Computed values

When [MnF3(H2O)3]⁻(aq) (distorted octahedral, sextet) is calculated with ωB97M-V/SMD//B3LYP-D4 with no outer waters, the Mn-F bond order (Wiberg) is 0.23 and the Wiberg bond index (WBI) of the Mn–water bond is 0.10.